DFT results

Compound, Symmetry, System, Method, Minimum optical phonon frequency ω_min at the Γ point (imaginary modes negative) [1/cm]
orthorhombic BrHf2IN2, Pmm2, -, rev-vdW-DF2, 44.34
hexagonal HInNaP, P63mc, -, PET-MAD-S 1.6 (machine-learned potential), 47.33
monoclinic CdCs4MgSn2, C2/m, -, PET-MAD-S 1.6+D3(BJ) (machine-learned potential), 32.49
trigonal Mg2PbSe2Te, P3m1, -, PET-OMAD-S (machine-learned potential), 58.81
orthorhombic cadmium orthostannate (Cd2SnO4), Fddd, -, MACE-MPA-0 (machine-learned potential), 41.02
tetragonal LuPtSi, I41md, -, MACE-MPA-0 (machine-learned potential), 65.21
FePdAs, P4/nmm, -, PET-OMat-S (machine-learned potential), 73.99
monoclinic C5H5Br5, P21/c, 8 GPa, r2SCAN+D3(BJ), 51.10